{"compound": "HfNb2B4", "space_group": "Immm, No. 71", "system": "C incorporated on the B sublattice (C_B) (9-fold site), 1 in 20", "method": "DFT (PBEsol)", "substitution energy E_sub [eV]": 1.60}
{"compound": "MoN", "space_group": "P31c, No. 159", "system": "Na incorporated on the Mo sublattice (Na_Mo) (site 1 of 2), 1 in 16", "method": "DFT (PBEsol)", "substitution energy E_sub [eV]": 1.56}
{"compound": "D019 Ti3Sn", "space_group": "P63/mmc, No. 194", "system": "Pb incorporated on the Sn sublattice (Pb_Sn), 1 in 6", "method": "DFT (PBEsol)", "substitution energy E_sub [eV]": 0.94}
{"compound": "La8Ge3AsTe4", "space_group": "R-3m, No. 166", "system": "Cl incorporated on the Te sublattice (Cl_Te) (site 2 of 2), 1 in 8", "method": "hybrid DFT (HSE06)", "remark": "doubtful: it includes the strain energy of another functional's geometry", "substitution energy E_sub [eV]": -0.05}
{"compound": "PbSe2", "space_group": "I4/mcm, No. 140", "system": "Ir incorporated on the Pb sublattice (Ir_Pb), 1 in 8", "method": "DFT (r2SCAN)", "substitution energy E_sub [eV]": 2.34}
{"compound": "Tl2TiFCl4", "space_group": "P4/mmm, No. 123", "system": "S incorporated on the Cl sublattice (S_Cl), 1 in 16", "method": "DFT (r2SCAN)", "substitution energy E_sub [eV]": 1.20}
{"compound": "MgSc2In", "space_group": "Fm-3m, No. 225", "system": "Zn incorporated on the Mg sublattice (Zn_Mg), 1 in 8", "method": "DFT (PBEsol)", "substitution energy E_sub [eV]": -0.50}
{"compound": "β-PbO", "system": "Pd incorporated on the Pb sublattice (Pd_Pb), 1 in 16", "method": "r²SCAN+rVV10", "substitution energy E_sub [eV]": 2.69}
{"compound": "As2Se3", "space_group": "C2/m, No. 12", "system": "Ta incorporated on the As sublattice (Ta_As) (6-fold site), 1 in 12", "method": "DFT-LDA", "remark": "doubtful: it includes the strain energy of another functional's geometry", "substitution energy E_sub [eV]": -0.60}
{"compound": "Al3GaSb3As", "space_group": "R3m", "system": "Hg substituting for Ga, 1 in 4", "method": "DFT (PBEsol)", "remark": "doubtful", "substitution energy E_sub [eV]": 0.86}
{"compound": "Ti2FeIr", "space_group": "Fm-3m, No. 225", "system": "Ni incorporated on the Fe sublattice (Ni_Fe), 1 in 8", "method": "PET-OMat-S (machine-learned potential)", "substitution energy E_sub [eV]": 0.13}
{"compound": "Ca2Pt6Si3", "space_group": "P31m, No. 157", "system": "As incorporated on the Si sublattice (As_Si), 1 in 9", "method": "r²SCAN+D3(BJ)-ATM", "substitution energy E_sub [eV]": 0.64}
{"compound": "Mg5GaSn", "space_group": "P4/mmm", "system": "Zn substituting for Ga, 1 in 8", "method": "PET-OMAD-S (machine-learned potential)", "substitution energy E_sub [eV]": 0.20}
{"compound": "AgCuCdGeSe4", "space_group": "I-4, No. 82", "system": "Au incorporated on the Cd sublattice (Au_Cd), 1 in 4", "method": "DFT (r2SCAN)", "substitution energy E_sub [eV]": 1.75}
{"compound": "MnP-type PtSi", "system": "Mo incorporated on the Pt sublattice (Mo_Pt), 1 in 16", "method": "MACE-MPA-0 (machine-learned potential)", "substitution energy E_sub [eV]": 0.92}
{"compound": "Pd5InSe", "space_group": "P4/mmm", "system": "Te substituting for Se, 1 in 4", "method": "r²SCAN-L", "remark": "doubtful: it includes the strain energy of another functional's geometry", "substitution energy E_sub [eV]": -0.19}